DFT results

| formula | symmetry | system | theory | remark | conduction band minimum below the vacuum level [eV] |
|---|---|---|---|---|---|
| orthorhombic silicon diphosphide | Pnma | isolated sheet, N = 3 layers | HISS | - | 3.99 |
| Y₂Ge₃N₄O₃ | P-42₁m | (100) facet, t_film = 3.9 Å | DFT-HSE06 | - | 2.35 |
| CaAg2S2 | P-3m1 | (11-20) surface, 6.2 Å film | DFT (LDA) | - | 4.18 |
| HfTeSe4 | P2/m | sheet, 4 layers | r2SCAN+D3(BJ) | - | 4.65 |
| CaMgGe | P4/nmm | (100) facet, t_film = 13.1 Å | DFT (LDA) | - | 3.40 |
| Pb2SeTe | Pmn21 | (100) surface, 6.8 Å film | DFT-PBEsol | - | 4.08 |
| BeHgS₂ | Pmn2₁ | (100) facet, t_film = 7.4 Å | vdW-DF3-opt1 | - | 4.36 |
| AuBiO2 | - | (001) film, about 12 Å thick (on the ordered crystal's own axes) | DFT (LDA) | - | 3.72 |
| FeOCl-type zirconium nitride chloride | - | isolated sheet, N = 3 layers | r2SCAN+D3(BJ) | - | 4.52 |
| SrNiF₆ | R-3m | (11-20) facet, t_film = 10.7 Å | DFT-PBEsol | - | 7.64 |
| Rb₂TeO₂F₄ | I4/m | (101) facet, t_film = 10.2 Å | DFT-r2SCAN | - | 2.50 |
| BiGaO₃ | Pnma | (100) facet, t_film = 8.4 Å | DFT (LDA) | - | 3.62 |
| RbAgF₂ | R-3m | (10-10) facet, t_film = 11.8 Å | DFT-HSE06 | - | 2.68 |
| BaCaCdPAs | Cmc21 | (100) surface, 8.7 Å film | DFT-r2SCAN | - | 2.69 |
| HfTeH₂ | R3m | (11-20) facet, t_film = 8.9 Å | LAK | - | 3.79 |
| GeSSe | Pmm2 | isolated sheet, N = 2 layers | HISS | doubtful | 3.62 |
| Tl₂MnCl₂Br₄ | I4/mmm | (101) facet, t_film = 11.4 Å | DFT-HSE06 | - | 6.01 |
| Ga2TeSe | P3m1 | sheet, 2 layers | PBE0@PBE | doubtful | 3.22 |
| YBiO4 | P2/c | (001) surface, 8.2 Å film | mTASK | - | 5.03 |
| PbCdBr₂I₂ | C2/m | isolated sheet, N = 3 layers | HSE06+D3(BJ) | - | 3.51 |
| CdGe₂O₅ | P-1 | (010) facet, t_film = 9.9 Å | rVV10 | - | 5.30 |
| CuSnSbSe3 | P21/m | (010) surface, 4.0 Å film | HSE12s | - | 4.15 |
| SnSi2Ge3 | C2/m | (100) surface, 17.2 Å film, hydrogen-capped | DFT-PBEsol | - | 3.92 |
| CsRbOsO4 | I-4 | (100) surface, 13.2 Å film | HSEsol+SOC | - | 2.63 |
| ZrSn₂S₄Se₂ | C2/m | isolated sheet, N = 2 layers | HISS | - | 5.52 |
| SrHOBr | C2/m | (010) facet, t_film = 4.2 Å | r2SCAN+D3(BJ) | - | 1.48 |
| SrGeN2 | P21/c | (001) surface, 7.9 Å film | r2SCAN+SOC | - | 1.62 |
| Zn4SSe3 | P3m1 | (11-20) surface, 7.9 Å film | DFT-PBEsol | - | 3.64 |
| CaIrO3-type magnesium metasilicate | - | (110) facet, t_film = 5.2 Å | DFT-r2SCAN | - | 2.72 |
| antimony telluride | P-3m1 | isolated sheet, N = 2 layers | rVV10 | - | 4.56 |
| ScCuOS | P4/nmm | (100) facet, t_film = 10.8 Å | DFT-PBEsol | doubtful: the cells may differ in a second way, such as a distortion that only some of them made, so their differences needn't come from the stated change | 2.72 |
| Al₂B₂N₃As | Cm | (010) facet, t_film = 4.0 Å | optB88-vdW | doubtful: a label or description may not fit the structure that was computed | 3.75 |